Crystal	Functional	Remark	Result	experiment
Au(111) on HfO2(100) (polar orthorhombic hafnia structure)	r²SCAN+rVV10 with HSE06 band edges	-	n-type Schottky barrier 2.28 eV	Au on HfO2: Schottky barrier for electrons = 3.7 eV (film, internal photoemission)
Zr(0001)/AgCu2PS4(010)	r²SCAN+rVV10	this method failed a lab check: work of separation	work of interfacial separation 3.11 J/m^2	-
VN(100)/SnTe(100)	r²SCAN+rVV10	this method failed a lab check: work of separation	work of interfacial separation 0.651 J/m^2	-
Mg(0001)/ZrRh3(111)	r²SCAN+rVV10	-	work of interfacial separation 2.96 J/m^2; minimum atom–atom distance between film and substrate 2.51 Å; ΔΦ (Mg relative to ZrRh3) -0.629 eV	-
Fm-3m Ca(100) on R-3c CaCO3(10-14)	r²SCAN+rVV10	this method failed a lab check: work of separation	work of interfacial separation 0.704 J/m^2	-
NaErS2(10-14)/Ga2AsP(001) [zincblende (100)]	r²SCAN+rVV10	-	work of interfacial separation 0.922 J/m^2; minimum atom–atom distance between film and substrate 2.47 Å; interface dipole potential -1.30 eV	-
AgI(110)/NdPdBi(110) interface	r²SCAN+rVV10 with HSE06 band edges	4f levels left out	band offset VBM(AgI) − VBM(NdPdBi) -1.75 eV; band offset CBM(AgI) − CBM(NdPdBi) 0.311 eV	-
Rh(111)/TiS2(0001)	r²SCAN+rVV10	-	minimum atom–atom distance between film and substrate 2.29 Å; interface dipole potential -0.617 eV	-